Calculated properties

Au2AsP2 [C2/m], p-type conduction | HSE06+SOC | peak relaxation-time-normalized power factor at 300 K with S at least 100 μV K⁻¹ in absolute value 3.7 ×10¹⁰ W/(m K² s)
indium tellurate [P321] | r2SCAN (remark: signs depend on the cell's orientation) | piezoelectric tensor component e11 0.16 C/m² | piezoelectric tensor component e14 -0.12 C/m²
Hf2GaC [P63/mmc] | PBEsol+SOC | maximum phonon energy 80 meV
Rb2Hg2PdCl8 [C2/m], CB electrons | r²SCAN+SOC | peak thermoelectric power factor per relaxation time at 300 K 13 ×10¹⁰ W/(m K² s) | peak thermoelectric power factor per relaxation time at 600 K 17 ×10¹⁰ W/(m K² s) | peak thermoelectric power factor per relaxation time at 900 K 18 ×10¹⁰ W/(m K² s)